Simulation summary

Task: estimate the HSE06+D3(BJ) result for HfS6SnZr (space group R3).
Answer: calculated Eg (direct) 1.859 eV

Task: estimate the PBEsol+D3(BJ) result for AgBiO2 (space group C2/m).
Answer: calculated Eg (direct) 2.162 eV

Task: estimate the r²SCAN result for AlAs2In3Sb2 (space group C2) (pressurized to 0.5 GPa).
Answer: calculated Eg (direct) 0.552 eV

Task: estimate the LDA result for Bi2GeSnTe5 (space group R3m).
Answer: calculated Eg (direct) 0.434 eV